Calculated properties

| Formula | Case | Method | Remark | Result |
|---|---|---|---|---|
| non-crystalline SiO2 with 4.1 surface OH groups per square nanometer | reaction O-H* + AlMe3 → O-AlMe2* + CH4 (AlMe3 = trimethylaluminium), 1.45 nm² slab cell, gas phase at 10 Pa | transition-state theory on HSE06-D3(BJ)//r2SCAN+rVV10 | not checked against measurements; one patch of a glass that a learned potential made; the slab has a lower form | Arrhenius activation energy for desorption of the gaseous product at 250 °C 0.13 eV; decadic logarithm of the rate constant for release of the gaseous product from the surface in s⁻¹ at 250 °C 11.6 |
| non-crystalline InGaZnO4 with 6.9 surface OH groups per square nanometer | reaction [C6H6N]* + MoO2Cl2 → Cl* + [C6H6N]MoO2Cl at a full inhibitor layer of aniline (bound by aniline + OH* → C6H6N* + H2O; 4.3 per nm²), 1.16 nm² slab cell, gas phase at 10 Pa | transition-state theory on r2SCAN+rVV10 | not checked against measurements; one patch of a glass that a learned potential made; the slab has a lower form; with estimated vibrations | Arrhenius activation energy for desorption of the gaseous product at 400 °C 0.66 eV; base-10 logarithm of the Arrhenius A factor for release of the gaseous product from the surface, in s⁻¹, at 400 °C 18.0; decadic logarithm of the rate constant for release of the gaseous product from the surface in s⁻¹ at 400 °C 13.0 |
| amorphous WO3 with 4.1 OH per nm² (a model of tungsten's native oxide) | reaction O-H* + Ru(dmpd)2 → O-Ru(dmpd)* + Hdmpd (Ru(dmpd)2 = bis(2,4-dimethylpentadienyl)ruthenium), 1.46 nm² cell, gas at 10 Pa | transition-state theory on HSE06-D3(BJ)//r2SCAN+rVV10 | not checked against measurements; one patch of a glass that a learned potential made | Arrhenius activation energy for desorption of the gaseous product at 250 °C 0.89 eV; decadic logarithm of the rate constant for release of the gaseous product from the surface in s⁻¹ at 250 °C 11.4 |
| amorphous HfO2 with 6.7 OH per nm² | reaction O-H* + Ru(EtCp)2 → O-Ru(EtCp)* + EtCpH (Ru(EtCp)2 = bis(ethylcyclopentadienyl)ruthenium) at a full inhibitor layer of ethanol (bound by EtOH + OH* → C2H5O* + H2O; 5.9 per nm²), less one molecule per cell,, 1.19 nm² cell, gas at 10 Pa | transition-state theory on r2SCAN+rVV10 | not checked against measurements; one patch of a glass that a learned potential made; with estimated vibrations | Arrhenius activation energy for desorption of the gaseous product at 250 °C 0.69 eV; base-10 logarithm of the Arrhenius A factor for release of the gaseous product from the surface, in s⁻¹, at 250 °C 18.7; decadic logarithm of the rate constant for release of the gaseous product from the surface in s⁻¹ at 250 °C 12.1 |